DFT results

formula & functional & remark & result \\
\hline
amorphous As8Ge8Sb5Se79 & r²SCAN+rVV10 & a learned potential made the glass & density ρ 4.403 g cm⁻³; modulus of elasticity 14.096 GPa; average CN 2.304; average bond distance 2.418 angstrom; formation energy per atom -0.039 eV per atom \\
a-SnO$_2$–Al$_2$O$_3$–SiO$_2$–In$_2$O$_3$ (38.2 mol% SnO$_2$, 17.8 mol% Al$_2$O$_3$, 30.3 mol% SiO$_2$, 13.8 mol% In$_2$O$_3$) & r²SCAN+rVV10 & a learned potential made the glass & density ρ 4.872 g cm⁻³; modulus of elasticity 111.918 GPa; ⟨CN_cation⟩ 5.041; average bond distance 1.947 angstrom; formation energy per atom -2.390 eV per atom \\
a-Ta$_2$O$_5$–BaO (60 mol% Ta$_2$O$_5$, 40 mol% BaO) & r²SCAN+rVV10 & a learned potential made the glass & density ρ 7.018 g cm⁻³; modulus of elasticity 65.679 GPa; ⟨CN_cation⟩ 6.234; average bond distance 2.238 angstrom; formation energy per atom -3.151 eV per atom \\
a-Si$_9$Te$_{62}$Se$_{29}$ (at.%) & r²SCAN+rVV10 & a learned potential made the glass & density ρ 5.10 g cm⁻³ \\
a-Ta$_{67}$N$_{33}$ (at.%) & r2SCAN meta-GGA & a learned potential made the glass; some cells are partly ordered & density ρ 14.6 g cm⁻³ \\
a-Al$_2$O$_3$–ZrO$_2$–SrO (34.2 mol% Al$_2$O$_3$, 37.6 mol% ZrO$_2$, 28.2 mol% SrO) & r²SCAN+rVV10 & a learned potential made the glass & density ρ 4.077 g cm⁻³; modulus of elasticity 106.787 GPa; ⟨CN_cation⟩ 5.379; average bond distance 2.106 angstrom; formation energy per atom -3.370 eV per atom \\
a-In$_2$O$_3$-Ga$_2$O$_3$ (molar ratio 80:20) & r²SCAN+rVV10 & a learned potential made the glass & density ρ 6.62 g cm⁻³ \\
a-SiO$_2$–K$_2$O–MgO (62.1 mol% SiO$_2$, 13 mol% K$_2$O, 24.9 mol% MgO) & r²SCAN+rVV10 & a learned potential made the glass & density ρ 2.440 g cm⁻³; modulus of elasticity 57.365 GPa; ⟨CN_cation⟩ 4.823; average bond distance 2.131 angstrom; formation energy per atom -2.886 eV per atom \\
a-Al$_2$O$_3$–HfO$_2$ (37.9 mol% Al$_2$O$_3$, 62.1 mol% HfO$_2$) & r²SCAN+rVV10 & a learned potential made the glass & density ρ 6.491 g cm⁻³; modulus of elasticity 156.355 GPa; ⟨CN_cation⟩ 5.450; average bond distance 1.966 angstrom; formation energy per atom -3.461 eV per atom \\
a-Ta$_2$O$_5$–SiO$_2$–Nb$_2$O$_5$ (39.1 mol% Ta$_2$O$_5$, 49.6 mol% SiO$_2$, 11.3 mol% Nb$_2$O$_5$) & r²SCAN+rVV10 & a learned potential made the glass & density ρ 5.27 g cm⁻³ \\
a-Hf$_{0.73}$Al$_{0.27}$O$_{0.93}$N$_{0.62}$ & r²SCAN+rVV10 & a learned potential made the glass & density ρ 8.52 g cm⁻³ \\
a-Al$_2$O$_3$–Nb$_2$O$_5$ (81 mol% Al$_2$O$_3$, 19 mol% Nb$_2$O$_5$) & r²SCAN+rVV10 & a learned potential made the glass & density ρ 3.665 g cm⁻³; modulus of elasticity 144.390 GPa; ⟨CN_cation⟩ 4.838; average bond distance 1.854 angstrom; formation energy per atom -3.137 eV per atom \\